PBEsol+D3(BJ) run on cubic Cs3Sb, +2.4% biaxial strain in the (110) plane finished: energy relative to the unstrained cell = 4.829 meV/atom, mean in-plane stress, positive in tension = 0.726 GPa
PBE+SOC run on HfB2 in No. 191, on the lattice of NbB2 finished: density of states within about 0.2 eV of the Fermi level = 0.095 states/eV per atom